Simulation summary

## WMoSe4 (P-6m2), Ta substituting for Mo, 1 in 4
r2SCAN meta-GGA results
remark: doubtful: it includes the strain energy of another functional's geometry
energy of substitution: -0.40 eV